Calculated properties

Formula  System  Functional  Remark  Average Bader partial charge on added O with 2-fold Si coordination and at least one bonded Si more than 0.6 Å above it [e]  Mean O–Si bond distance for added O coordinated to 2 Si and lying more than 0.6 Å below at least one of them [Å]
initially bare Si0.5Ge0.5(100)-p(2×2) with buckled dimers after adsorption of 13.1 O per nm²  1.23 nm² cell  r²SCAN+rVV10  a rebuilt layer, which a real surface needn't reach; one random arrangement of the alloy  -1.70  1.632